With r²SCAN, we obtain for an O atom (neighbours Ga at 1.81 Å (which has 3 O), Zn at 2.00 Å (5 O), Ga at 2.06 Å (5 O); 3.2 Å from the defect) at an O vacancy holding one H (charge 0; as H on metal; the missing O was bonded to 3 Ga; nearest metals Ga at 1.8 Å, Ga at 2.0 Å, Ga at 2.3 Å, In at 2.9 Å and Zn at 3.1 Å) in amorphous mixed oxide of indium, gallium and zinc in the atomic proportions 1:4:1 (remark: a learned potential made the glass; the structure isn't a minimum in HSE06; this form is never the stable one in HSE06) a net s spin on the atom (in its PAW sphere) of 0.006 electrons and a net p spin on the atom (in its PAW sphere) of 0.094 electrons.
With r²SCAN, we obtain for the 13 non-hydroxyl O atoms (those within 4 Å of the defect) at interstitial H (charge -1; as a hydroxyl; nearest metals Ga at 2.4 Å, Ga at 2.4 Å, Zn at 2.6 Å, Zn at 3.1 Å and Zn at 3.1 Å) in InGaZnO₄ in the amorphous state (remark: not checked against measurements; a learned potential made the glass; metals trap two of the electrons, and in HSE06 such forms are almost never as stable as charge +1; includes a lasting rearrangement of the glass; without the cell's charged background, about 0.2 eV higher per unit of positive charge) a mean initial-state O 1s binding-energy shift (relative to the same atoms without the defect) of -0.12 eV.
With r2SCAN+rVV10, we obtain for a C atom (bonded to O and Ru) of intact adsorbed tricarbonyl(1,3-cyclohexadiene)ruthenium on Mo(110), with half a layer of O in threefold hollows (2×1) (coverage 0.89 per nm²) (remark: at best metastable, as a reacted form is lower) a bond length C-O of 1.14 Å, a bond length C-Ru of 1.90 Å and a height above the adsorbate-free surface's top heavy atom of 2.5 Å.
With HSE06 on r2SCAN geometries, we obtain for a Ga atom (neighbours O at 1.85, 1.85, 1.86 and 1.92 Å; nearest metal Zn at 3.03 Å; 2.94 Å from the defect) at interstitial H (charge 0; as H on metal; nearest metals Zn at 1.7 Å, Zn at 2.8 Å, Ga at 2.9 Å, In at 3.2 Å and In at 3.3 Å) in amorphous mixed oxide of indium, gallium and zinc in the atomic proportions 2:1:2 (remark: a learned potential made the glass; the structure isn't a minimum in HSE06; this method's Ga and In couplings were 30 to 70% too small in two measured radicals; the isotropic part lacks core polarization; this form is never the stable one in HSE06) an isotropic ⁶⁹Ga hyperfine coupling of -17.0 MHz, a principal ⁶⁹Ga hyperfine value (smallest in size) of -16.3 MHz, a principal ⁶⁹Ga hyperfine value (middle in size) of -17.1 MHz and a principal ⁶⁹Ga hyperfine value (largest in size) of -17.5 MHz.
With rev-vdW-DF2, we obtain for a substitutional In impurity at a lattice site 0.7 Å beneath the (101̄0) surface of Ru (off-site relaxation of In) (remark: this method missed its lab check on pure metals) a substitution energy (In taken from gaseous InH3 minus 3/2 H2, Ru returned to solid Ru) of -2.95 eV and a segregation energy (from the like site 4.6 Å deep, negative if this site is favored) of -1.98 eV.
With PBEsol ΔSCF on r2SCAN+rVV10 geometries, we obtain for a surface Ti atom (bonded to 5 N, and to Cl of the adsorbate; level with the adsorbate-free surface's top heavy atom; one of 4 alike) beside intact adsorbed ZrCl4 on bare TiN(100) surface (surface coverage 0.86 nm⁻²) (remark: its lab check passed, but had no case like this; its calibration, in a metal, may not carry over) a core-level Ti 2p3/2 binding energy (from the Fermi level, calibrated to one measured line) of 454.82 eV.
With ωB97M-V//ωB97X-D3(BJ), we obtain for the gas-phase dissociation AlCpH2⁺ → AlH2⁺ + Cp (remark: not checked against measurements) a dissociation energy at 0 K of 2.23 eV.
Calculations on a vacancy of B next to interstitial H in cubic BAs in F-43m (in its lowest form at each charge) with HSEsol (remark: not checked against measurements) yield a lowest principal value of the elastic dipole (positive if it expands the crystal) (charge -1, Fermi level at the valence band top) of -4.5 eV, a middle principal value of the elastic dipole (positive if it expands the crystal) (charge -1, Fermi level at the valence band top) of 1.3 eV and a highest principal value of the elastic dipole (positive if it expands the crystal) (charge -1, Fermi level at the valence band top) of 4.9 eV.
Calculations on rutile TiO2 with 2 La for Ti and 2 Cl for O in 8 formula units (lowest arrangement found, stress-free, space group P1, the ideal rutile cell's axes a ≤ b, single domain at 0 K and fixed strain) with r2SCAN+rVV10 with PBEsol's Born charges and ε∞ (remark: this method missed its lab check; the rutile cell is probably only metastable; the rutile cell is partly reconstructed; a very soft mode makes the permittivity uncertain along one axis; undoped rutile TiO2 comes out much too soft) yield a lowest principal static permittivity of 11.7, a middle principal static permittivity of 23.3 and a highest principal static permittivity of 50.4.
With HSE06, we obtain for one absorbed water molecule (undissociated or split into a hydroxyl pair) in an amorphous oxide with cation ratio In:Ga:Zn = 2:3:1 (at a site beside a void where it rests at charge 0 as two hydroxyls, with O bonded to Zn at 2.03 Å, In at 2.17 Å, In at 2.49 Å, and O bonded to Zn at 2.00 Å, In at 2.18 Å, In at 2.29 Å, Fermi level at the conduction band minimum, against water vapour) (remark: a learned potential made the glass; not checked against measurements, and a related check on crystals missed; without dispersion; one site in one model) a formation energy (charge 0) of -1.08 eV.
Calculations on S_i at the 1/2⟨110⟩ 60° dislocation in iridium (Ir) in Fm3̄m (b = 1/2⟨110⟩, line direction ⟨110⟩, slip plane (111), defect spacing of 8.1 Å along the line) with PBEsol (remark: the same calculation in r2SCAN missed its lab check in other metals) yield a binding energy to the dislocation (positive if they attract) of 3.66 eV.
With HSE06 on r2SCAN geometries, we obtain for a Zn atom (bonded to 5 O; 3.42 Å from the defect) at an O vacancy (charge 0; the missing O was bonded to 2 In and 2 Zn; nearest metals Zn at 2.1 Å, In at 2.3 Å, Zn at 2.3 Å, In at 2.5 Å and Zn at 2.9 Å) in amorphous mixed oxide of indium, gallium and zinc in the atomic proportions 5:1:6 (remark: such values missed their lab check; a learned potential made the glass; it may ionize in a larger cell) a quadrupole coupling C_Q of ⁶⁷Zn of -18.5 MHz.
With r2SCAN+rVV10//rev-vdW-DF2, we obtain for the reaction Al(Me-amd)(CH3)2* → Al(Me-amd)(CH3)* + CH3* on Al-terminated θ-CuAl2(001) (Me-amd: N,N'-dimethylacetamidinate) (remark: the same calculation in rev-vdW-DF2 missed its lab check; no saddle, as the path falls straight to the products) an energy of the proposed path's top above the adsorbed reactant of 0.21 eV and an energy of the proposed path's top relative to the gas-phase reactant of -1.78 eV.
Calculations on an S atom (in CH3S; bonded to C, and to 3 Co of the surface) of reacted MeSH (split into CH3S (on Co) and H (on Co)) on bare Co(0001) surface (surface coverage 1.19 nm⁻²) with r2SCAN ΔSCF on r2SCAN+rVV10 geometries (remark: its lab check passed, but had no case like this; other products may be lower) yield a core-level S 2p3/2 binding energy (from the Fermi level, calibrated to one measured line) of 162.32 eV.
With r²SCAN, we obtain for SnO₂ (P42/mnm) doped on the O site at an atomic ratio Se/(Se+O) of 2.08% (1.1×10²¹ cm⁻³) (periodic array of neutral dopants, at the undoped r2SCAN lattice, site symmetry m, no spin-orbit coupling) (remark: not checked against measurements; another form is close in energy, and other methods may prefer it) a dopant scattering potential for electrons (rms matrix element times cell volume, between states 0.65 Å⁻¹ apart and 1.50 eV from the band edge) of 41 eV Å³.
Calculations on the gas-phase dissociative electron attachment e⁻ + Al(OEt)3 → Al(OEt)2 + OEt⁻ with B2GP-PLYP-D3(BJ)//ωB97X-D3(BJ) (remark: not checked against measurements) yield a thermochemical threshold energy at 0 K of 3.30 eV.